At the Boltzmann equation in PET-OMat, on a structure that the potential relaxed and DFT didn't level, rhombohedral Gd2H4S (R-3m) (temperature: 300) (remark: without scattering by spins) shows a mean LTC at 300 K (phonon Boltzmann equation, machine-learned force field) of 14.70 W m-1 K-1, a largest eigenvalue of the κl tensor at 300 K (MLIP + BTE) of 15.84 W m-1 K-1, a min. principal κL (300 K, BTE, MLIP) of 12.41 W m-1 K-1, a ratio of maximum to minimum directional lattice thermal conductivity at 300 K from the Boltzmann transport equation with a machine learning interatomic potential of 1.28, an average isotopically pure lattice thermal conductivity at 300 K (BTE, machine-learning potential) of 15.38 W m-1 K-1 and a κ_lat (a axis, 300 K, MLIP-BTE) of 15.84 W m-1 K-1.
According to r2SCAN meta-GGA, RuAs12O20 (I23) has a volume per atom of 12.7 Å^3/atom.
At the r²SCANh level, monoclinic ZrMoO5 (C2/c) shows an ε(0) of 33.8.
According to r2SCAN meta-GGA, orthorhombic Sc6Ni2Al (Immm) has a volume per atom of 19.8 Å^3/atom.
According to TASK, monoclinic Ba2ZnO3 (C2/c) has a calculated electronic band gap of 4.57 eV.
According to r2SCAN meta-GGA, tetragonal Sr3CaO4 (I4/mmm) has a heat of formation of -3.02 eV/atom.
At the r²SCAN+U level, triclinic MnGa(BO3)2 (P-1) shows a calculated density of 4.54 g/cm³ and a signed distance to the hull of all other phases (positive above) of 10 meV atom⁻¹.
According to r2SCAN meta-GGA, a (010)-oriented surface of monoclinic TbTiO3F (P21/c) (remark: 4f levels left out) has an IP of 7.46 eV.